DFT results

CeBr2Cl in P2_1/m | hybrid DFT (HSE06) | largest unsigned sphere-projected magnetic moment among cerium sites: 0.99 μB
TaNbMoRh in P4mm | DFT (r2SCAN) | plasma frequency ω_p: 5.05 eV | root mean square (RMS) electron velocity on the Fermi surface: 4.68 ×10⁵ m/s | figure of merit ρ_0λ: 9.67 ×10⁻¹⁶ Ω m² | plasma frequency along the direction where it is lowest: 4.97 eV | maximum plasma energy ħω_p: 5.09 eV | ρλ along the most favorable axis: 9.26 ×10⁻¹⁶ Ω m²
ScRhSi3 in Cmmm | DFT (r2SCAN) | volume-specific absorption cross-section σ_abs/V of a small sphere in H₂O (400–700 nm): 13 μm²/μm³ | volume-specific absorption cross-section σ_abs/V of a small sphere in H₂O (700–1350 nm): 7.2 μm²/μm³
Li2SrNpCl8 in P2/m | r2SCAN+U | total magnetic moment per atom: 0.25 μB/atom
C26H34O8 in P1 | r2SCAN+rVV10 | C 2p orbital occupancy per atom: 2.7 | occupied C 2p band center relative to the valence band maximum: -5.05 eV | H 1s orbital occupancy per atom: 0.7 | occupied H 1s band center relative to the valence band maximum: -5.04 eV | O 2p orbital occupancy per atom: 4.5 | occupied O 2p band center relative to the valence band maximum: -4.21 eV
CsSbF6 in R-3 | DFT (r2SCAN) | r²SCAN bandgap excluding SOC: 6.39 eV
InSn2Te3 in Immm | r2SCAN+rVV10 | Te 5s orbital occupancy per atom: 1.7 | Te 5s-band center vs. E_F (occupied states): -11.56 eV | Te 5p orbital occupancy per atom: 4.3 | Te 5p-band center vs. E_F (occupied states): -3.12 eV
Rb2BaSnO4 in I-4 | DFT (r2SCAN) | electric field gradient V_zz at O: 8.42 ×10²¹ V/m² | O quadrupolar asymmetry parameter η_Q: 0.42 | modulus of the oxygen nuclear quadrupole coupling e²Qq/h: 5.21 MHz | highest-frequency O NQR line: 1.51 MHz
La7Ru2Sn2 in Imm2 | DFT (r2SCAN) | total magnetic moment per atom: 0.10 μB/atom
AgBiNiF6 in P-31c | r2SCAN+U | Curie-Weiss temperature θ_CW: -1.5 K
Hf3VC2As2 in P3m1 | DFT (r2SCAN) | As 4s-band center vs. E_F (occupied states): -11.23 eV | As 4p orbital occupancy per atom: 3.7 | As 4p-band center vs. E_F (occupied states): -3.24 eV
NH4NaLi2(SO4)2 in C2 | DFT (r2SCAN) | shear modulus μ: 18.7 GPa | Young modulus: 47.7 GPa | Poisson's coefficient ν: 0.27 | theoretical density: 2.18 g cm⁻³ | bulk modulus: 34.9 GPa | universal anisotropy index (5G_V/G_R + K_V/K_R − 6): 0.14